Task: estimate the DFT (LDA) result for a sheet of NbSe2 (two layers, turned 180°, Se over a hollow).
Answer: density of states N(E) averaged over approximately E_F ± 0.2 eV 0.845 states/eV per atom and interlayer binding energy E_b of the two sheets 0.360 J m⁻²

Q: What does DFT (LDA) give for an atomically thin sheet of SSeV (two monolayers in the same orientation, selenium above vanadium)?
A: The density of states N(E) averaged over approximately E_F ± 0.2 eV is 0.854 states/eV per atom and the largest atomic spin magnetic moment is 0.001 μ_B.

Task: estimate the DFT (LDA) result for a sheet of SnSeTe.
Answer: density of states N(E) averaged over approximately E_F ± 0.2 eV 0.438 states/eV per atom

Q: What does PW91 give for an atomically thin sheet of CoTe2?
A: The density of states N(E) averaged over approximately E_F ± 0.2 eV is 0.613 states/eV per atom.